DFT (r2SCAN) gives Hf5MnFe4 (P4/mmm) a nearest-neighbour bond length d(Hf–Fe) of 2.70 Å and a nearest-neighbour bond length d(Hf–Mn) of 2.81 Å.
r2SCAN+U predicts that Hg-1223 (Hg-1223) has a nearest-neighbour bond length d(Cu–O) of 1.93 Å, a nearest-neighbour bond length d(Hg–O) of 1.97 Å, a nearest-neighbour bond length d(Ca–O) of 2.48 Å and a nearest-neighbour bond length d(Ba–O) of 2.72 Å.
r2SCAN+U gives NaCr(CO3)(PO4) (P2_1) a nearest-neighbour bond length d(C–O) of 1.22 Å, a nearest-neighbour bond length d(P–O) of 1.53 Å, a nearest-neighbour bond length d(Cr–O) of 1.82 Å and a nearest-neighbour bond length d(Na–O) of 2.29 Å.
r2SCAN+rVV10 predicts that PdAu4Bi10 (R-3m) has a nearest-neighbour bond length d(Pd–Bi) of 2.87 Å and a nearest-neighbour bond length d(Au–Bi) of 2.99 Å.
DFT (r2SCAN) gives Sr2CoPtN (P4/mmm) a nearest-neighbour bond length d(Co–N) of 1.78 Å, a nearest-neighbour bond length d(Sr–N) of 2.67 Å and a nearest-neighbour bond length d(Sr–Pt) of 3.20 Å.
DFT (r2SCAN) predicts that Zr3Ru2Si4 (C2/m) has a nearest-neighbour bond length d(Ru–Si) of 2.33 Å and a nearest-neighbour bond length d(Zr–Si) of 2.71 Å.
DFT (r2SCAN) predicts that Sc3CoRu2 (Cmmm) has a nearest-neighbour bond length d(Sc–Ru) of 2.74 Å and a nearest-neighbour bond length d(Sc–Co) of 2.75 Å.
r2SCAN+rVV10 predicts that NH4OCN (P4/nmm) has a nearest-neighbour bond length d(H–N) of 1.03 Å, a nearest-neighbour bond length d(C–N) of 1.20 Å and a nearest-neighbour bond length d(C–O) of 1.20 Å.
DFT (r2SCAN) gives La2MnRh3Sb4 (P-4m2) a nearest-neighbour bond length d(Rh–Sb) of 2.61 Å, a nearest-neighbour bond length d(Mn–Sb) of 2.71 Å and a nearest-neighbour bond length d(La–Sb) of 3.46 Å.
r2SCAN+U+rVV10 predicts that MnGeBr4 (C2/m) has a nearest-neighbour bond length d(Mn–Br) of 2.70 Å and a nearest-neighbour bond length d(Ge–Br) of 2.80 Å.
DFT (r2SCAN) predicts that trinickel aluminide (P6_3/mmc) has a shortest Ni–Ni distance of 2.47 Å and a nearest-neighbour bond length d(Ni–Al) of 2.49 Å.
DFT (r2SCAN) predicts that Hf6ZnAl (P4/mmm) has a shortest Hf–Hf distance of 3.03 Å, a nearest-neighbour bond length d(Hf–Al) of 3.04 Å and a nearest-neighbour bond length d(Hf–Zn) of 3.04 Å.
DFT (r2SCAN) predicts that Zr4AuGeC2 (P-6m2) has a nearest-neighbour bond length d(Zr–C) of 2.31 Å, a nearest-neighbour bond length d(Zr–Ge) of 2.89 Å and a nearest-neighbour bond length d(Zr–Au) of 2.95 Å.
DFT (r2SCAN) gives Y2NbRuSi2 (P-4m2) a nearest-neighbour bond length d(Nb–Si) of 2.60 Å, a nearest-neighbour bond length d(Ru–Si) of 2.60 Å and a nearest-neighbour bond length d(Y–Si) of 2.95 Å.
DFT (r2SCAN) predicts that Nb3AsSe3 (P6_3/m) has a nearest-neighbour bond length d(Nb–Se) of 2.59 Å and a nearest-neighbour bond length d(Nb–As) of 2.65 Å.
DFT (r2SCAN) predicts that PrRh2Si2 (I4/mmm) has a nearest-neighbour bond length d(Rh–Si) of 2.40 Å and a nearest-neighbour bond length d(Pr–Si) of 3.18 Å.
DFT (r2SCAN) gives PdCu5Zn6 (Cmmm) a nearest-neighbour bond length d(Cu–Zn) of 2.53 Å and a nearest-neighbour bond length d(Pd–Zn) of 2.59 Å.
DFT (r2SCAN) predicts that Ce2AuSi3 (P-6m2) has a nearest-neighbour bond length d(Au–Si) of 2.43 Å, a shortest Si–Si distance of 2.43 Å and a nearest-neighbour bond length d(Ce–Si) of 3.18 Å.
DFT (r2SCAN) predicts that RuZn3 (I4/mmm) has a nearest-neighbour bond length d(Ru–Zn) of 2.63 Å and a shortest Zn–Zn distance of 2.63 Å.
DFT (r2SCAN) gives Ir2MnGa (P4/mmm) a nearest-neighbour bond length d(Ir–Ga) of 2.60 Å and a nearest-neighbour bond length d(Ir–Mn) of 2.65 Å.
r2SCAN+rVV10 predicts that Y8Ga3Te4S (R-3m) has a nearest-neighbour bond length d(Y–Ga) of 2.88 Å, a nearest-neighbour bond length d(Y–S) of 2.89 Å and a nearest-neighbour bond length d(Y–Te) of 3.08 Å.
r2SCAN+rVV10 gives LiInBr4 (P-42c) a nearest-neighbour bond length d(Li–Br) of 2.51 Å and a nearest-neighbour bond length d(In–Br) of 2.53 Å.
DFT (r2SCAN) gives Y8Ge5Se (I-4) a nearest-neighbour bond length d(Y–Ge) of 2.87 Å and a nearest-neighbour bond length d(Y–Se) of 2.92 Å.
DFT (r2SCAN) gives Li2EuPb (Fm-3m) a nearest-neighbour bond length d(Li–Eu) of 3.08 Å and a nearest-neighbour bond length d(Li–Pb) of 3.08 Å.